DFT results

Formula & System & Functional & Remark & Ea(from adsorbed state, 250 °C) in the Arrhenius rate law [eV] & Decadic logarithm of the rate coefficient in s⁻¹ for reaction out of the adsorbed state at 250 °C & log10 of the reactive sticking probability at 250 °C \\
\hline
amorphous HfO2 with 6.7 OH per nm² & reaction [C7H17NO2Si]H* + Hf(NMe2)4 → [C7H17NO2Si]Hf(NMe2)3* + HNMe2 (Hf(NMe2)4 = tetrakis(dimethylamido)hafnium) at a full inhibitor layer of (3-aminopropyl)triethoxysilane (bound by APTES + H* → SiC7H18NO2* + C2H6O; 1.7 per nm²), 1.19 nm² cell, gas at 10 Pa & transition-state theory on HSE06-D3(BJ)//r2SCAN+rVV10 & not checked against measurements; one patch of a glass that a learned potential made; with estimated vibrations & 0.74 & 5.0 & -6.6 \\